Calculated properties

Within DFT-PBE, Ga2ScAlAs4 [Pc] (superlattice with a 2 + 2 repeat) is found to have an electron band mass of 0.07 m₀. Within MS2, Sn2Ge2TeSSe2 [Pm] (superlattice with a 3 + 3 repeat) (remark: doubtful: the gap is so narrow that the bands may be inverted) is found to have an electron band mass of 0.26 m₀. AlGaP2 [P-4m2] (2 + 2 superlattice) was studied in PBEsol+D3(BJ) (remark: doubtful), where its electron band mass equals 0.34 m₀. CuPt-ordered GaAlAs2 [R3m] was studied in RPBE, where its electron band mass equals 0.06 m₀. Within DFT-PBE, In3AlP4 [Amm2] is found to have an electron band mass of 0.08 m₀. Within WC, Cd3ZnS2Te2 [Pm] (remark: doubtful: the gap is so narrow that the bands may be inverted) is found to have an electron band mass of 0.07 m₀. Within r2SCAN+D3(BJ), HCdOCl [P63mc] is found to have an electron band mass of 0.33 m₀. Within PBEsol+D3(BJ), Al2LaSbO6 [P4/mmm] (superlattice with a 2 + 2 repeat) is found to have an electron band mass of 0.52 m₀. Within AM05, HfSnGeSiO8 [P2] (2 + 2 superlattice) is found to have an electron band mass of 0.38 m₀. BInP2 [P-4m2] was studied in MS2, where its electron band mass equals 0.34 m₀. tungsten sulfoselenide [P-3m1] (superlattice with a 2 + 2 repeat) was studied in r2SCAN+D3(BJ), where its electron band mass equals 0.53 m₀. Be2IBr3 [Cm] was studied in rev-vdW-DF2, where its electron band mass equals 0.49 m₀. Pb2Sn2SeSTe2 [Pm] (superlattice with a 1 + 1 repeat) was studied in GLLB-SC (remark: doubtful), where its electron band mass equals 0.17 m₀. Within DFT-PBEsol, CuGaSeS [I212121] (superlattice with a 1 + 1 repeat) (remark: doubtful: the gap is so narrow that the bands may be inverted) is found to have an electron band mass of 0.05 m₀. Within vdW-DF-cx, Sc2GaAlO6 [R3] is found to have an electron band mass of 0.62 m₀. MoTeSe [P63mc] was studied in rev-vdW-DF2, where its electron band mass equals 0.53 m₀.